| compound | symmetry | system | functional | result |
|---|---|---|---|---|
| Ba8HfSn7O24 | I4/mmm | - | r2SCAN | density 7.31 g/cm³; energy above competing phases -1 meV/atom; cohesive energy 5.46 eV/atom |
| Pt$_8$Ga$_7$Sn$_9$ | #216 | spin-paired calculation | r2SCAN | density 10.63 g/cm³; cohesive energy 4.47 eV/atom; states at Fermi level 0.304 per eV per atom |